{"compound": "ordered Hf0.5Zr0.5O2", "space_group": "Pc, No. 7", "system": "C–Si defect pair (C_O–Si_Hf), polar orthorhombic phase, Hf and Zr in alternate (001) planes, charge +1, spin 1/2, on the O site with 2 Hf and 1 Zr at a mean 2.11 Å, about C1 symmetry, nucleus: Zr with 7 O at 2.09 to 2.26 Å, 3.12 Å from the atom with the most spin", "method": "DD-PBE0 on HSE06 geometries", "quadrupolar coupling constant of ⁹¹Zr [MHz]": -38.9, "spin density integrated over the atom's Voronoi cell [electrons]": 0.010}
{"compound": "(CH3)2NNH2(a) → CH3N(CH2)NH2(a) + H(a) on Ru(0001) precovered with 0.6 p-cymene/nm²", "system": "1.59 nm² cell, cymene: p-cymene", "method": "rev-vdW-DF2", "remark": "this method missed its lab check on clean surfaces' barriers; the clean surface's cell may differ in width", "transition-state destabilization relative to the clean surface, both energies referenced to the gas (positive = less stable) [eV]": 0.35}
{"compound": "step Rh(CH2CHCHCH2)* + O* ⟶ CH2CHCH(CH2)O* + Rh* on the Rh(100) slab", "method": "optB88-vdW//rev-vdW-DF2", "remark": "this method puts whole depositions too far uphill", "reaction energy for separately adsorbed reactants and products [eV]": 0.62}
{"compound": "vitreous TiO2", "system": "reaction Ti-O + H2S → Ti-SH + H-O of one molecule with one Ti-O bond, one bond selected for low TS and product energies, r = 2.08 Å, CN(attacked Ti) = 5 O, CN(leaving O) = 2 Ti, angle at the leaving atom 143°", "method": "transition-state theory on r2SCAN+rVV10", "remark": "not checked against measurements; a learned potential made the glass; other bonds change too; may be several orders of magnitude too high; the search is unsure in glasses with a metal; includes the molecule's move from another atom, where it may react more easily; the attacked bond doesn't fully break; no tunnelling or back reaction", "log₁₀ k (k in s⁻¹, from the reactant complex, 25 °C)": 7.5}
{"compound": "perfect crystal of L12 Al3Sc", "system": "tensile test along the (111) normal at 0 K with fixed in-plane lattice parameters and no shear, slip prevented by using the smallest cell, tension taken as positive", "method": "r²SCAN", "σn at ε = 30% [GPa]": 15.0}
{"compound": "reaction CuCl* → Cu* + Cl* on Al/Cu-terminated η2-CuAl(001) (axes b < c < a)", "method": "RPBE//rev-vdW-DF2", "remark": "this method puts whole depositions too far uphill", "reaction energy for separately adsorbed reactants and products [eV]": 0.17}
{"compound": "atomic N on the (101) surface of α-cristobalite SiO2 covered with 4.9 OCH3 per nm²", "system": "coverage 0.61 per nm², reacted: NH2 (with H2 from the surface, on C)", "method": "rev-vdW-DF2//r2SCAN+rVV10", "remark": "not checked against measurements; other products may be lower", "E_ads for reactive adsorption from the gas phase (negative if exothermic) [eV]": -3.62}
{"compound": "hexagonal Ti2AlN", "space_group": "P6_3/mmc, No. 194", "system": "vacancy-assisted Cd migration, on the Al sublattice, in a pair with one Al vacancy", "method": "r²SCAN", "remark": "this method missed its lab check; diffusion in real samples may be far faster", "diffusion activation energy at the equilibrium vacancy concentration, bulk Al reference [eV]": 3.97}
{"compound": "trigonal ditantalum nitride", "space_group": "P-31m, No. 162", "system": "Sb-for-Ta substitution, chemical potentials bounded by the elemental phases or spontaneous vacancy formation, competing compounds not considered", "method": "optB86b-vdW on r2SCAN geometries", "remark": "not checked against measurements", "solution energy of Sb under Ta-rich conditions, relative to bulk Sb [eV]": 4.34, "solution energy of Sb under N-rich conditions, relative to bulk Sb [eV]": 2.79}
{"compound": "aqueous oxidation of the Si-H bond of Si(CH3)3-H (a cluster model of hydrogen-rich SiC or SiCO) by HO2⁻", "system": "1 M etchant, +3 explicit H2O, multi-step oxidation", "method": "r2SCAN-D4/SMD//B3LYP-D4", "remark": "this method missed its lab check", "Gibbs free energy of the product complex relative to the separated reactants at 25 °C [kJ mol⁻¹]": -425.6}
{"compound": "wurtzite ZnO", "space_group": "P63mc", "system": "Li on Zn's site next to Li on Zn's site, in its lowest form at each charge", "method": "HSEsol", "remark": "not checked against measurements", "ΔV_rel (q = -1, EF = EV) [Å^3]": -3.4, "ΔV_rel (q = -1, EF = EC) [Å^3]": -5.7, "slope of defect formation energy vs. (001) biaxial tensile strain, charge state -1, Fermi level at VBM [meV/%]": 42, "strain derivative of the defect formation energy for uniaxial stress along [100] (tensile strain positive), charge state -1, EF at the VBM, minimum over defect orientations [meV/%]": 9, "upper limit over orientations of the formation energy vs. tensile strain slope, uniaxial stress along [100], charge -1, Fermi energy at the valence band edge [meV/%]": 16}
{"compound": "Ge(110) with a single hydrogen atom chemisorbed on each first-layer germanium atom", "system": "etch step (*Ge)(*GeH)2Ge• + PF5(g) → (*Ge)(*GeH)2GeF + PF4(g) (the dangling bond taking F from PF5), A_cell = 1.36 nm²", "method": "RPBE//r2SCAN+rVV10", "remark": "not checked against measurements; a state is metallic, and so sensitive to the k-mesh", "E_ads of the reactant (negative if bound) [eV]": 0.39}